First-principles data

Task: estimate the RPBE at r2SCAN's lattice result for a beryllium–hydrogen defect pair (Be_Si–H_i) in 4H-SiC (4H polytype, charge -1, nearly C3v symmetry, local vibrational mode: the 2nd highest of 4, mostly of atoms other than the defect's H and Be, in a phonon gap) (remark: its lab check passed, but had no case like this).
Answer: harmonic vibrational wavenumber 710 cm-1

Q: What does LC-ωPBE + transition-state theory with a kT/h prefactor give for a Si dangling bond (backed by two Si and one Ge) near the interface of SiO2 on Si0.5Ge0.5(001) strained to Si (0.8 Å into the Si0.5Ge0.5 from interface 2, total charge 0, reaction: Si• + HF → Si-F + H) (remark: one path at one site in one model; the bonds that change differ from those named; the released atom ends up bonded, not free; not checked against measurements)?
A: The log10(k_f/s⁻¹) with zero-point energy correction at 125 °C is -2.1, the log10(k_f/s⁻¹) with zero-point energy correction at 400 °C is 4.3, the log10 of the ZPE-corrected reverse rate constant in s⁻¹ at 125 °C is -10.8 and the log10 of the ZPE-corrected reverse rate constant in s⁻¹ at 400 °C is -0.9.

Task: estimate the PBEsol result for wurtzite GaN alloyed with Sc at 41.7% of the cation sites ((0001) film, biaxial strain ε = +2%, one Ga28Sc20N48 quasirandom cell, no domain walls) (remark: not checked against measurements).
Answer: elastic stiffness coefficient c11 (Voigt notation) 250 GPa, elastic stiffness coefficient c12 (Voigt notation) 129 GPa, elastic stiffness coefficient c13 (Voigt notation) 118 GPa, elastic stiffness coefficient c33 (Voigt notation) 143 GPa and elastic stiffness coefficient c44 (Voigt notation) 83 GPa

Q: What does HSE06 on r2SCAN geometries give for an In atom (neighbours O at 2.12, 2.13, 2.14, 2.15 and 2.31 Å; nearest metal In at 3.43 Å; 4.74 Å from the defect) at an O vacancy (charge +1; the missing O was bonded to 1 In and 2 Ga; nearest metals In at 1.5 Å, Ga at 1.8 Å, Ga at 3.5 Å, Ga at 3.5 Å and In at 3.5 Å) in amorphous In-Ga-O with In:Ga = 1:1 (remark: not checked against measurements; a learned potential made the glass; this method's Ga and In couplings were 30 to 70% too small in two measured radicals; the isotropic part lacks core polarization; this form is never the stable one in HSE06)?
A: The A_iso(¹¹⁵In) is 47.6 MHz, the principal ¹¹⁵In hyperfine coupling constant of least magnitude is 45.6 MHz, the ¹¹⁵In hyperfine interaction along the principal axis of second-strongest coupling is 45.9 MHz and the largest-magnitude principal value of the ¹¹⁵In hyperfine tensor is 51.4 MHz.